DFT results

Task: estimate the PBEsol result for SrAuGa2Sn (Imm2).
Answer: cell parameter a 4.323 Å, b lattice parameter 4.645 Å, lattice constant c 11.29 Å, ρ 7.954 g cm⁻³ and average nearest-neighbor distance 2.761 Å

Q: What does SevenNet-l3i5 (machine-learned potential) give for orthorhombic Mo4Rh3Pt (Fmm2, #42)?
A: The lowest zone-centre optic mode frequency (negative when imaginary) is 45.44 1/cm.